First-principles data

Formula; Symmetry; Case; Functional; Result
Pb3Sn3S2Se4; P-3m1; -; PET-OMAD-S (machine-learned potential); volume 26.4 Å³/atom
Ti2V3Fe; R-3m; neutral Va_Ti center, 24-atom cell; HISS; density of states within about 0.4 eV of the Fermi level 0.635 states/eV per atom
NiAgAl2; P4/mmm; (110) facet, 6.1 Å film; DFT-LDA; work function 4.78 eV
MnCo2Ge; Fm-3m; Zn_Ge center, 1 in 8; r2SCAN+rVV10; substitution energy 1.10 eV
HoH2O2Cl; P21/m; (010) facet, 5.4 Å film; GGA-PBEsol; largest spin moment on one atom 3.855 μB
Zr4AuAg; P4/mmm; (110) surface, 4.6 Å film; GGA-PBEsol; surface energy 1.75 J/m2
RbMgIrCl6; P312; neutral Rb_i center, 27-atom cell, from the pure elements; GGA-PBEsol; formation energy -0.54 eV
RuRh2Ga3; P4/mmm; (101) surface, 8.5 Å film; r²SCAN; "mean distance to the nearest neighbour 2.495 Å; distance between the film's outermost nuclei 7.351 Å; shortest distance between two atoms 2.449 Å"
CoPdSb2; P-3m1; (10-10) facet, 17.1 Å film; HSE; work function 4.72 eV
RuCo2Cu; P4/mmm; Ag_Cu center, 1 in 8; MS-B86bl; "density of states within about 0.4 eV of the Fermi level 0.691 states/eV per atom; spin polarisation near the Fermi level -18.30 %; net spin moment of the cell 42.8 μB; largest spin moment on one atom 1.985 μB"
CaNiSi3; I4mm; neutral Vac_Si center (5-fold site), 25-atom cell; DFT-LDA; density of states within about 0.4 eV of the Fermi level 0.293 states/eV per atom
Hf5Zr2C7; I4/mmm; -; GGA-PBEsol; "elastic constant C33 528.2 GPa; elastic constant C44 169.1 GPa; Poisson's ratio (Hill average) 0.200"